{"formula": "rhombohedral FrReF6", "sg": "R-3m, No. 166", "xc": "r²SCAN", "me* (DOS) [m₀]": 5.7, "effective density of states in the conduction band at 300 K [per cm³]": 3.4e+20, "energy separation to the next conduction band of the same spin [eV]": 4.21, "absolute energy difference between the majority- and minority-spin conduction band edges [eV]": 0.82, "hole effective mass mh* [m₀]": 44, "effective hole mass for density of states calculations [m₀]": 17}
{"formula": "triclinic BaCa2OsO6(O2)", "sg": "P-1, No. 2", "xc": "r²SCAN", "me* (DOS) [m₀]": 1.3, "effective density of states in the conduction band at 300 K [per cm³]": 3.8e+19, "ΔE to next CB [eV]": 0.34, "hole effective mass mh* [m₀]": 2.1, "effective hole mass for density of states calculations [m₀]": 3.6, "valence-band effective DOS at 300 K [per cm³]": 1.7e+20}
{"formula": "triclinic Er2(SeO3)3", "sg": "P-1, No. 2", "xc": "r²SCAN", "me* (DOS) [m₀]": 2.0, "effective density of states in the conduction band at 300 K [per cm³]": 7.3e+19, "ΔE to next CB [eV]": 0.20, "hole effective mass mh* [m₀]": 3.6, "effective hole mass for density of states calculations [m₀]": 4.9, "valence-band effective DOS at 300 K [per cm³]": 2.7e+20}
{"formula": "tetragonal Mn2ZrF8", "sg": "I-4, No. 82", "xc": "r2SCAN+U", "me* (DOS) [m₀]": 13, "effective density of states in the conduction band at 300 K [per cm³]": 1.2e+21, "energy separation to the next conduction band of the same spin [eV]": 0.03, "hole effective mass mh* [m₀]": 10, "effective hole mass for density of states calculations [m₀]": 27, "valence-band effective DOS at 300 K [per cm³]": 3.6e+21}